Computed values

| formula | symmetry | case | theory | remark | result |
|---|---|---|---|---|---|
| 4H-SiC | P63mc | N on C's site next to interstitial O, 4H polytype, charge 0, spin 1/2, on the quasi-cubic site of C, about Cs symmetry, nucleus: Si with 1 O at 1.62 Å, 2 C at 1.85 Å and 1 N at 1.95 Å, with the most spin | DD-PBE0 on HSE06 geometries | this charge is never the stable one | integrated spin magnetization in the atom's Voronoi volume 0.270 electrons |
| gas-phase reaction MoO2H2 → MoO2H + H | - | - | a collision-limit estimate on r²SCAN-D4//PBE0-D3(BJ) | not checked against measurements | log10 k$_{∞}$ (s⁻¹), upper bound, 200 °C -15.6; log10 k$_{∞}$ (s⁻¹), upper bound, 300 °C -9.9; log10 k$_{∞}$ (s⁻¹), upper bound, 400 °C -5.9 |
| clean C54 TiSi$_{2}$(001) surface | - | F atom (bonded to Ti of the surface) of adsorbed atomic F, coverage 0.64 per nm² | PBEsol ΔSCF on r²SCAN+rVV10 geometries | its lab check passed, but had no case like this; the thin slab distorts; the surface is metastable, as it has a lower form | F 1s BE (vs. E$_{F}$, one-point calibration to experiment) 683.84 eV |
| Σ3 (111)[1-10] symmetric tilt grain boundary in CsCl-type RuAl | - | - | RPBE | not checked against measurements | separation work 3.87 J/m² |
| TiF$_{4}$ + HCOOH → Ti(HCOO)F$_{3}$ + HF (gas-phase protonolysis) | - | - | r²SCAN-D4//ωB97X-D3(BJ) | the same calculation in ωB97M-V missed its lab check on activation energies; the saddle lies below the separated products | enthalpy of activation at 298 K (singlet pathway, from separated reactants) 19.1 kJ mol⁻¹ |
| amorphous In-Ga oxide (In:Ga = 3:1) | - | O atom (bonded to 2 In and 1 Ga at 1.85 to 2.21 Å), defect-free, quenched sample 4 | LAK on r²SCAN geometries | such values missed their lab check; a learned potential made the glass | NQCC C_Q for ¹⁷O 4.61 MHz |
| the Σ21 (541)[-111] symmetric tilt grain boundary in bcc W | - | - | LAK + Landauer transport | the same calculation in r2SCAN missed its lab check | resistance-area product 1.61 fΩ m²; average reflection probability R 53.5 %; Landauer conductance per unit area 0.3317 ×10¹⁵ S/m² |
| NiSi | Pnma, No. 62 | Si_Ni-V_Ni pair | DFT-PBEsol | the same calculation in r2SCAN missed its lab check on diffusion in compounds; a lower path may exist | E$_{m}$ along c 2.27 eV; E$_{a}$ of diffusion along [001], formation energy included, stoichiometric material at 300 °C 5.72 eV; migration barrier along the c axis relative to the lowest metastable state on the path 2.16 eV |